Calculated properties

When Sn₄IrPd₃La₂ (space group #21) is calculated with optB88-vdW, the density of states within about 0.4 eV of the Fermi energy is 0.609 states/eV per atom.

When AlNi₂Nb (110) (space group #123) (5.9 Å thick film) is calculated with GGA-PBEsol, the electron work function is 4.4 eV.

We ran GGA-PBEsol on the (100) surface of BaPdSn3 (space group I4mm) (9.8 Å film) and found that its electron work function is 3.8 eV.

When a nanosheet of Zr₂Hf₃SSe₉ (space group #8) (2 ML) is calculated with r²SCAN+D3(BJ), the VBM depth below vacuum is 5.9 eV.